Q: What does DD-RSH-CAM with spin-orbit coupling give for silver tricyanomethanide (AgC₄N₃) in No. 46?
A: The computed band gap is 6.25 eV.

Task: estimate the r²SCAN, with the LDA for the positron result for monoclinic Cu₆Sn₅.
Answer: positron lifetime in the perfect crystal 157.4 ps

Q: What does r2SCAN give for double perovskite Ca₂MgIrO₆?
A: The bulk modulus is 148 GPa.

Task: estimate the HSE06 result for In₅P₃Te₃ in No. 8.
Answer: computed least direct gap 1.12 eV, computed band gap with spin-orbit coupling 0.93 eV, density 5.26 g/cm³ and energy above competing phases 48 meV/atom

Task: estimate the r2SCAN result for intermetallic Li₉BaPd₃ in No. 12.
Answer: shear modulus 12 GPa and Young's modulus 32 GPa

Q: What does r²SCAN+rVV10 give for Bi₄SiTe₇ in No. 164?
A: The net magnetic moment is 0.00 μB/atom.

Q: What does r2SCAN give for CaCu5-type SrPt₅(202̄1)?
A: The work function is 4.25 eV.

Q: What does HSE06 give for BaPd(NO₂)₄·H₂O in No. 14?
A: The computed band gap is 3.86 eV.